- pyrochlore yttrium iridate, dilute Sn solute: r2SCAN (remark: it replaces Ir) dissolution enthalpy under solute-saturated conditions 0.34 eV, relaxation volume ΔV_rel 4.6 Å³ per solute atom
- RuMo2Ti2 (space group I4/mmm), (001) slab, Mo termination above Mo: r2SCAN workfunction 3.77 eV
- Ruddlesden–Popper Zr2Ba3O7, interstitial hydrogen (H(i)): DD-RSH-CAM trap level E_t − E_v (+1/-1) 4.24 eV, trap depth E_c − E_t (+1/-1) 1.69 eV
- RuFeTiSi (space group F-43m), self-trapped hole: r2SCAN (remark: no self-trapped carrier was found) energy gain upon self-trapping 0.00 eV
- Al16Rh7Zr6 (space group Fm-3m), (110) slab, 2 Al termination above 2 Zr and, on the other side, Zr2Rh3Al8 termination above 2 Al: r2SCAN mean surface excess energy per unit area 1.89 J/m², mean surface stress (f_xx + f_yy)/2 (tension positive) 2.2 N/m
- SnBa3P3 (space group P21/c), (001) slab, Ba termination above Ba and Sn: r2SCAN+rVV10 depth of empty surface states below the conduction band minimum 0.96 eV, tensile surface stress τ averaged over in-plane directions 0.4 N/m
- θ-aluminium oxide (space group C2/m), thulium dopant on an aluminum site (Tm(Al)), 4i site at (0.34, 0, 0.18), under the growth conditions most favorable for the defect: r2SCAN with HSE06 band edges E_f(q = 0, E_F = E_VBM) 1.84 eV
- ordered Hf0.5Zr0.5O2 (space group Pc), vacancy–hydrogen complex (v(Hf)–H(i)), ordered alloy phase: HSE06 (remark: v_Hf–H_i(-5) may not be converged) metastable trap level E_t − E_v (-4/-5) 4.08 eV, metastable trap depth E_c − E_t (-4/-5) 1.51 eV
- TaTiN (space group Pnma), (100) slab, half a layer of TiN termination above TiN: r2SCAN workfunction 2.70 eV
- YLa3O6 (space group R-3), antisite yttrium on the lanthanum sublattice (Y(La)): r2SCAN with HSE06 band edges free-to-bound emission linewidth at 300 K (electron capture in charge state +1) 0.66 eV
- Fe5ZrP3 (space group Pnma), (100) slab, ZrFe termination above Fe: r2SCAN mean surface excess energy per unit area 2.07 J/m², mean surface stress (f_xx + f_yy)/2 (tension positive) -1.8 N/m
- ordered Ba1.5Ca0.5Si (space group Ibam), potassium dopant on a barium site (K(Ba)), on the 4a site, fractional coordinates 0, 0, 0.25: HSE06 trap level E_t − E_v (0/-1) 0.00 eV, trap depth E_c − E_t (0/-1) 0.34 eV